Calculated properties

We ran r²SCAN+rVV10 on trigonal GeSiCl (space group P-3m1) and found that its electron effective mass for density of states calculations is 3.3 m_0, its Nc at room temperature is 1.5e+20 cm⁻³, its splitting between the lowest and second-lowest conduction bands is 0.35 eV, its effective mass of a hole (m*h) is 0.54 m_0, its mdh* is 1.4 m_0 and its effective density of states for holes at room temperature is 4.1e+19 cm⁻³.

We ran r²SCAN on monoclinic Tl2Sr2NpO6 (space group C2/m) and found that its electron effective mass for density of states calculations is 2.9 m_0, its Nc at room temperature is 1.2e+20 cm⁻³, its energy distance to the next-lowest conduction band with the same spin orientation is 0.02 eV, its energy separation to the opposite-spin conduction band minimum is 0.07 eV, its mdh* is 26 m_0 and its effective density of states for holes at room temperature is 3.3e+21 cm⁻³.

When monoclinic Ag2Ru2O7 (space group C2/m) is calculated with r²SCAN, the electron effective mass for density of states calculations is 6.6 m_0, the Nc at room temperature is 4.3e+20 cm⁻³, the energy distance to the next-lowest conduction band with the same spin orientation is 0.01 eV, the effective mass of a hole (m*h) is 2.4 m_0, the mdh* is 5.5 m_0 and the effective density of states for holes at room temperature is 3.2e+20 cm⁻³.

When RuOF2 (space group P21/c) is calculated with r²SCAN, the electron effective mass for density of states calculations is 6.2 m_0, the Nc at room temperature is 3.9e+20 cm⁻³, the energy distance to the next-lowest conduction band with the same spin orientation is 0.03 eV, the effective mass of a hole (m*h) is 6.3 m_0, the mdh* is 8.3 m_0 and the effective density of states for holes at room temperature is 6e+20 cm⁻³.

We ran r²SCAN+rVV10 on AcZnGeI (space group R-3m) and found that its electron effective mass for density of states calculations is 0.45 m_0, its Nc at room temperature is 7.5e+18 cm⁻³, its splitting between the lowest and second-lowest conduction bands is 0.49 eV, its effective mass of a hole (m*h) is 1.9 m_0, its mdh* is 3.1 m_0 and its effective density of states for holes at room temperature is 1.4e+20 cm⁻³.

We ran r²SCAN on cubic MgCuP (space group F-43m) and found that its electron effective mass for density of states calculations is 1.3 m_0, its Nc at room temperature is 3.6e+19 cm⁻³, its splitting between the lowest and second-lowest conduction bands is 0.48 eV, its effective mass of a hole (m*h) is 0.46 m_0, its mdh* is 1.6 m_0 and its effective density of states for holes at room temperature is 5.3e+19 cm⁻³.

We ran r²SCAN+rVV10 on monoclinic C9H10 (space group P21/c) and found that its electron effective mass for density of states calculations is 3.3 m_0, its Nc at room temperature is 1.5e+20 cm⁻³, its splitting between the lowest and second-lowest conduction bands is 0.00 eV, its effective mass of a hole (m*h) is 4.7 m_0, its mdh* is 6.5 m_0 and its effective density of states for holes at room temperature is 4.2e+20 cm⁻³.

We ran r²SCAN on trigonal Er2O2Se (space group P-3m1) and found that its electron effective mass for density of states calculations is 1.0 m_0, its Nc at room temperature is 2.5e+19 cm⁻³, its splitting between the lowest and second-lowest conduction bands is 1.73 eV, its effective mass of a hole (m*h) is 0.73 m_0, its mdh* is 2.0 m_0 and its effective density of states for holes at room temperature is 7e+19 cm⁻³.

When orthorhombic ordered Cd0.5Zn0.5Se (space group Pnma) is calculated with r²SCAN+rVV10, the electron effective mass for density of states calculations is 0.11 m_0, the Nc at room temperature is 9.5e+17 cm⁻³, the splitting between the lowest and second-lowest conduction bands is 0.74 eV, the effective mass of a hole (m*h) is 0.67 m_0, the mdh* is 1.3 m_0 and the effective density of states for holes at room temperature is 3.8e+19 cm⁻³.

We ran r²SCAN+rVV10 on orthorhombic SrLaCuTe3 (space group Pnma) and found that its electron effective mass for density of states calculations is 0.70 m_0, its Nc at room temperature is 1.5e+19 cm⁻³, its splitting between the lowest and second-lowest conduction bands is 0.23 eV, its effective mass of a hole (m*h) is 0.96 m_0, its mdh* is 1.2 m_0 and its effective density of states for holes at room temperature is 3.1e+19 cm⁻³.

When monoclinic Al2Si2O7 (space group C2/c) is calculated with r²SCAN, the electron effective mass for density of states calculations is 0.44 m_0, the Nc at room temperature is 7.3e+18 cm⁻³, the splitting between the lowest and second-lowest conduction bands is 2.10 eV, the effective mass of a hole (m*h) is 4.2 m_0, the mdh* is 5.6 m_0 and the effective density of states for holes at room temperature is 3.3e+20 cm⁻³.

When monoclinic Ra2SrPuO6 (space group P21/c) is calculated with r²SCAN, the electron effective mass for density of states calculations is 32 m_0, the Nc at room temperature is 4.5e+21 cm⁻³, the energy distance to the next-lowest conduction band with the same spin orientation is 0.00 eV, the effective mass of a hole (m*h) is 8.1 m_0, the mdh* is 6.9 m_0 and the effective density of states for holes at room temperature is 4.5e+20 cm⁻³.

We ran r²SCAN on rhombohedral Pb2O3 (space group R-3) and found that its electron effective mass for density of states calculations is 1.4 m_0, its Nc at room temperature is 4.4e+19 cm⁻³, its splitting between the lowest and second-lowest conduction bands is 1.53 eV, its effective mass of a hole (m*h) is 1.4 m_0, its mdh* is 5.5 m_0 and its effective density of states for holes at room temperature is 3.2e+20 cm⁻³.

We ran r²SCAN on trigonal CdThTeO6 (space group P-31c) and found that its electron effective mass for density of states calculations is 0.56 m_0, its Nc at room temperature is 1e+19 cm⁻³, its splitting between the lowest and second-lowest conduction bands is 0.53 eV, its effective mass of a hole (m*h) is 3.0 m_0, its mdh* is 8.3 m_0 and its effective density of states for holes at room temperature is 6e+20 cm⁻³.

We ran r²SCAN on orthorhombic CaBi2Ta2O9 and found that its electron effective mass for density of states calculations is 1.5 m_0, its Nc at room temperature is 4.7e+19 cm⁻³, its splitting between the lowest and second-lowest conduction bands is 0.03 eV, its effective mass of a hole (m*h) is 5.2 m_0, its mdh* is 11 m_0 and its effective density of states for holes at room temperature is 9.2e+20 cm⁻³.

When monoclinic Sr2PaP3 (space group C2/m) is calculated with r²SCAN+rVV10, the electron effective mass for density of states calculations is 0.81 m_0, the Nc at room temperature is 1.8e+19 cm⁻³, the splitting between the lowest and second-lowest conduction bands is 0.22 eV, the effective mass of a hole (m*h) is 2.4 m_0, the mdh* is 7.0 m_0 and the effective density of states for holes at room temperature is 4.7e+20 cm⁻³.

We ran r²SCAN on In2O3 (space group Pnma) and found that its electron effective mass for density of states calculations is 0.15 m_0, its Nc at room temperature is 1.4e+18 cm⁻³, its splitting between the lowest and second-lowest conduction bands is 1.81 eV, its effective mass of a hole (m*h) is 2.7 m_0, its mdh* is 5.0 m_0 and its effective density of states for holes at room temperature is 2.8e+20 cm⁻³.

When triclinic K2RaBr6 (space group P-1) is calculated with r²SCAN+rVV10, the electron effective mass for density of states calculations is 7.8 m_0, the Nc at room temperature is 5.4e+20 cm⁻³, the splitting between the lowest and second-lowest conduction bands is 2.39 eV, the effective mass of a hole (m*h) is 4.2 m_0, the mdh* is 7.2 m_0 and the effective density of states for holes at room temperature is 4.8e+20 cm⁻³.

We ran r²SCAN+rVV10 on hexagonal ordered Rb3As0.5P0.5 (space group P-6m2) and found that its electron effective mass for density of states calculations is 0.15 m_0, its Nc at room temperature is 1.5e+18 cm⁻³, its splitting between the lowest and second-lowest conduction bands is 2.17 eV, its effective mass of a hole (m*h) is 2.6 m_0, its mdh* is 5.1 m_0 and its effective density of states for holes at room temperature is 2.9e+20 cm⁻³.

When monoclinic C18H14FNO4 (space group P21) is calculated with r²SCAN+rVV10, the electron effective mass for density of states calculations is 4.3 m_0, the Nc at room temperature is 2.3e+20 cm⁻³, the splitting between the lowest and second-lowest conduction bands is 0.13 eV, the effective mass of a hole (m*h) is 32 m_0, the mdh* is 13 m_0 and the effective density of states for holes at room temperature is 1.1e+21 cm⁻³.

When tetragonal CaMgF4 (space group P4/nbm) is calculated with r²SCAN, the electron effective mass for density of states calculations is 0.56 m_0, the Nc at room temperature is 1e+19 cm⁻³, the splitting between the lowest and second-lowest conduction bands is 1.75 eV, the effective mass of a hole (m*h) is 11 m_0, the mdh* is 24 m_0 and the effective density of states for holes at room temperature is 3e+21 cm⁻³.

We ran r²SCAN on orthorhombic EuTmCuS3 (space group Cmcm) and found that its electron effective mass for density of states calculations is 0.82 m_0, its Nc at room temperature is 1.9e+19 cm⁻³, its energy distance to the next-lowest conduction band with the same spin orientation is 0.40 eV, its energy separation to the opposite-spin conduction band minimum is 0.02 eV, its mdh* is 38 m_0 and its effective density of states for holes at room temperature is 5.9e+21 cm⁻³.

When FeCl2·2H2O (space group C2/m) is calculated with r²SCAN+U+rVV10, the electron effective mass for density of states calculations is 11 m_0, the Nc at room temperature is 9.7e+20 cm⁻³, the energy distance to the next-lowest conduction band with the same spin orientation is 0.21 eV, the effective mass of a hole (m*h) is 20 m_0, the mdh* is 21 m_0 and the effective density of states for holes at room temperature is 2.4e+21 cm⁻³.

When monoclinic CsMnICl6 (space group C2) is calculated with r²SCAN+U+rVV10, the electron effective mass for density of states calculations is 9.1 m_0, the Nc at room temperature is 6.9e+20 cm⁻³, the energy distance to the next-lowest conduction band with the same spin orientation is 0.77 eV, the energy separation to the opposite-spin conduction band minimum is 1.92 eV, the effective mass of a hole (m*h) is 2.9 m_0 and the mdh* is 6.8 m_0.

When monoclinic CaCoTeO6 (space group Cc) is calculated with r²SCAN+U, the electron effective mass for density of states calculations is 11 m_0, the Nc at room temperature is 9.7e+20 cm⁻³, the energy distance to the next-lowest conduction band with the same spin orientation is 0.00 eV, the energy separation to the opposite-spin conduction band minimum is 0.34 eV, the effective mass of a hole (m*h) is 5.9 m_0 and the mdh* is 5.6 m_0.

When cubic Rb2LiYbCl6 (space group Fm-3m) is calculated with r²SCAN+rVV10, the electron effective mass for density of states calculations is 13 m_0, the Nc at room temperature is 1.2e+21 cm⁻³, the effective mass of a hole (m*h) is 2.7 m_0, the mdh* is 7.8 m_0, the effective density of states for holes at room temperature is 5.5e+20 cm⁻³ and the spacing between the uppermost valence band and the next one of like spin is 0.00 eV.

We ran r²SCAN+rVV10 on Ag2NpBr5 (space group P1) and found that its electron effective mass for density of states calculations is 11 m_0, its Nc at room temperature is 8.8e+20 cm⁻³, its energy distance to the next-lowest conduction band with the same spin orientation is 0.01 eV, its energy separation to the opposite-spin conduction band minimum is 0.26 eV, its effective mass of a hole (m*h) is 8.9 m_0 and its mdh* is 7.3 m_0.

We ran r²SCAN+U+rVV10 on trigonal Cs2SrMnBr6 (space group P-3m1) and found that its electron effective mass for density of states calculations is 3.4 m_0, its Nc at room temperature is 1.6e+20 cm⁻³, its energy distance to the next-lowest conduction band with the same spin orientation is 0.19 eV, its effective mass of a hole (m*h) is 2.1 m_0, its mdh* is 4.8 m_0 and its effective density of states for holes at room temperature is 2.6e+20 cm⁻³.

We ran r²SCAN on tetragonal NaCuGa2Se4 (space group I-4) and found that its electron effective mass for density of states calculations is 0.15 m_0, its Nc at room temperature is 1.4e+18 cm⁻³, its splitting between the lowest and second-lowest conduction bands is 1.53 eV, its effective mass of a hole (m*h) is 1.3 m_0, its mdh* is 1.5 m_0 and its effective density of states for holes at room temperature is 4.5e+19 cm⁻³.

When monoclinic RbMnP2O7 (space group P21/c) is calculated with r²SCAN+U, the electron effective mass for density of states calculations is 3.1 m_0, the Nc at room temperature is 1.4e+20 cm⁻³, the energy distance to the next-lowest conduction band with the same spin orientation is 0.66 eV, the effective mass of a hole (m*h) is 7.3 m_0, the mdh* is 6.6 m_0 and the effective density of states for holes at room temperature is 4.3e+20 cm⁻³.

We ran r²SCAN+rVV10 on rhombohedral C6H14Cl6N2Pt (space group R-3m) and found that its electron effective mass for density of states calculations is 11 m_0, its Nc at room temperature is 9.6e+20 cm⁻³, its splitting between the lowest and second-lowest conduction bands is 0.00 eV, its effective mass of a hole (m*h) is 9.0 m_0, its mdh* is 10 m_0 and its effective density of states for holes at room temperature is 8.2e+20 cm⁻³.

When monoclinic C16H12Cl4N2 (space group P21/c) is calculated with r²SCAN+rVV10, the electron effective mass for density of states calculations is 10 m_0, the Nc at room temperature is 8e+20 cm⁻³, the splitting between the lowest and second-lowest conduction bands is 0.00 eV, the effective mass of a hole (m*h) is 7.6 m_0, the mdh* is 8.7 m_0 and the effective density of states for holes at room temperature is 6.5e+20 cm⁻³.